DFT results

At the hybrid DFT (HSE06) level, zirconium phosphite (P-3m1) shows a calculated smallest valence-to-conduction band separation at the same k-point of 6.02 eV.
According to DFT (r2SCAN), fcc ruthenium monohydride has a density ρ of 10.84 g/cm^3, a ΔE vs. competing phases of 145 meV/atom, a cohesive energy (E_coh) of 4.17 eV per atom and a DOS at the Fermi level of 0.54 per eV per atom.
According to DFT (r2SCAN), Nb4TaTe4 (P-1) has a root-mean-square band velocity at E_F of 2.53 10⁵ m/s.
At the DFT (r2SCAN) level, KIn2P2 (P2/m) shows an enthalpy of formation of -0.38 eV per atom.
According to r2SCAN+rVV10, Sn4RhLa2 (Amm2) has a density ρ of 7.61 g/cm^3, a ΔE vs. competing phases of 33 meV/atom, a cohesive energy (E_coh) of 4.84 eV per atom and a DOS at the Fermi level of 0.52 per eV per atom.
According to DFT (r2SCAN), Pb3IF5 (P-6m2) has a net magnetic moment μ of 0.00 Bohr magnetons per atom.
At the r2SCAN, averaged at 300 K level, sodium antimony disulfide (Cc) shows an average effective mass of holes of 0.66 m_e.
According to r2SCAN+rVV10, TlNa4Se (Cmcm) (no spin) has a volume per atom of 26.5 Å³ per atom.
At the HSE06+D3 level, AuGaS3 (Pmma) shows a calculated E_gap of 0.86 eV.
According to Boltzmann equation in r2SCAN, LuSc(BO3)2 (R-3) has a proportion of κ_L due to wave-like phonon tunnelling at room temperature (Boltzmann equation, r2SCAN) of 3 %, an average κ_L at room temperature (BTE, r2SCAN) of 9.39 W/m·K, a κ_L,max/κ_L,min at room temperature (r2SCAN, BTE) of 1.20, a lattice thermal conductivity along the least conductive direction at room temperature (BTE, r2SCAN) of 8.29 W/m·K, an average relative linewidth ⟨Γ/ω⟩ at room temperature from the r2SCAN phonon Boltzmann equation of 1.5 % and a lattice thermal conductivity κ_L at room temperature with 20 nm grains (r2SCAN) of 3.5 W/m·K.
At the DFT (r2SCAN) level, Pt2Li2H3 (Cmmm) shows a density ρ of 10.67 g/cm^3, a ΔE vs. competing phases of 19 meV/atom, a cohesive energy (E_coh) of 3.54 eV per atom and a DOS at the Fermi level of 0.17 per eV per atom.
At the DFT (r2SCAN) level, Zr6TcAs2 (P-62m) shows a lowest principal value of ρ_e-ph at room temperature from the r2SCAN functional of 72.28 μΩ cm, a ρ_max/ρ_min over crystal directions in r2SCAN of 4.51, a r2SCAN electron-phonon resistivity at 77 K in the Ziman approximation of 27.67 μΩ cm, a temperature coefficient of resistivity (TCR) due to electron-phonon scattering at room temperature, calculated with r2SCAN of 0.352 % per K, a Drude relaxation time at room temperature (r2SCAN) of 4.5 fs and a r2SCAN plasma frequency of 2.68 eV.